Simulation summary

triclinic CdIBr2 in P-1 by r2SCAN+rVV10 => average Bader volume of Cd 16.9 Å³, average Bader volume of I 48.0 Å³, average Bader volume of Br 35.2 Å³
triclinic C21H14ClNO in P-1 by r2SCAN+rVV10 => average Bader volume of C 10.6 Å³, average Bader volume of H 6.7 Å³, average Bader volume of O 17.9 Å³, average Bader volume of N 11.1 Å³, average Bader volume of Cl 31.7 Å³
monoclinic Li4Co3Mn(PO4)4 in Pm by r2SCAN+U => average Bader volume of Li 3.1 Å³, average Bader volume of Co 9.7 Å³, average Bader volume of Mn 10.1 Å³, average Bader volume of P 2.8 Å³, average Bader volume of O 14.1 Å³
rhombohedral NaIn2UBr6 in R3 by r2SCAN+U => average Bader volume of Na 9.9 Å³, average Bader volume of In 35.3 Å³, average Bader volume of U 22.9 Å³, average Bader volume of Br 42.8 Å³
hexagonal La3Pd2PtIn3 in P-62m by r2SCAN => average Bader volume of La 22.7 Å³, average Bader volume of Pd 26.4 Å³, average Bader volume of Pt 26.1 Å³, average Bader volume of In 23.5 Å³
rhombohedral Rb3(B12H12)Br in R-3m by r2SCAN => average Bader volume of Rb 28.3 Å³, average Bader volume of B 6.7 Å³, average Bader volume of H 10.9 Å³, average Bader volume of Br 43.6 Å³
rhombohedral Mg13Ir3 in R-3c by r2SCAN => average Bader volume of Mg 8.6 Å³, average Bader volume of Ir 66.6 Å³
monoclinic Ti5TaC4 in C2/m by r2SCAN => average Bader volume of Ti 11.9 Å³, average Bader volume of Ta 10.7 Å³, average Bader volume of C 13.1 Å³
monoclinic Na3ScF7 in Cm by r2SCAN => average Bader volume of Na 8.2 Å³, average Bader volume of Sc 8.1 Å³, average Bader volume of F 15.4 Å³
orthorhombic Ba8Bi3Sb2 in Cmmm by r2SCAN+rVV10 => average Bader volume of Ba 34.6 Å³, average Bader volume of Bi 60.0 Å³, average Bader volume of Sb 69.6 Å³
orthorhombic SrCu5In2 in Immm by r2SCAN => average Bader volume of Sr 18.7 Å³, average Bader volume of Cu 16.4 Å³, average Bader volume of In 23.3 Å³
monoclinic Eu3ReO6 in P2_1/c by r2SCAN => average Bader volume of Eu 16.5 Å³, average Bader volume of Re 10.6 Å³, average Bader volume of O 13.3 Å³
CaNi2Al2 in P4/nmm by r2SCAN => average Bader volume of Ca 13.3 Å³, average Bader volume of Ni 24.7 Å³, average Bader volume of Al 10.4 Å³
LuF3 in Pm-3m by r2SCAN => average Bader volume of Lu 12.0 Å³, average Bader volume of F 17.9 Å³
tetragonal CuIr2O6 in P4_2/mnm by r2SCAN+U => average Bader volume of Cu 8.2 Å³, average Bader volume of Ir 11.4 Å³, average Bader volume of O 10.4 Å³
triclinic Ta4Nb7 in P-1 by r2SCAN => average Bader volume of Ta 18.9 Å³, average Bader volume of Nb 17.5 Å³
La4RuAg2 in C2/m by r2SCAN => average Bader volume of La 29.3 Å³, average Bader volume of Ru 31.6 Å³, average Bader volume of Ag 30.4 Å³
orthorhombic SrMg2ReN4 in Pmn2_1 by r2SCAN => average Bader volume of Sr 17.9 Å³, average Bader volume of Mg 5.6 Å³, average Bader volume of Re 13.8 Å³, average Bader volume of N 18.6 Å³
monoclinic Co5SbO8 in C2/c by r2SCAN+U => average Bader volume of Co 9.7 Å³, average Bader volume of Sb 8.8 Å³, average Bader volume of O 12.2 Å³
K2Tc3S6 in C2/c by r2SCAN => average Bader volume of K 20.9 Å³, average Bader volume of Tc 12.7 Å³, average Bader volume of S 26.7 Å³
trigonal Ca2LaSb2 in P-3m1 by r2SCAN+rVV10 => average Bader volume of La 26.7 Å³, average Bader volume of Ca 16.7 Å³, average Bader volume of Sb 55.0 Å³
SrCaF5 in P4/mmm by r2SCAN => average Bader volume of Sr 15.2 Å³, average Bader volume of Ca 11.3 Å³, average Bader volume of F 13.0 Å³
monoclinic TmMoO4 in C2/c by r2SCAN+U => average Bader volume of Tm 11.6 Å³, average Bader volume of Mo 10.0 Å³, average Bader volume of O 12.2 Å³
tetragonal Ti4TaFe5 in P4/mmm by r2SCAN => average Bader volume of Ti 9.6 Å³, average Bader volume of Ta 14.2 Å³, average Bader volume of Fe 15.7 Å³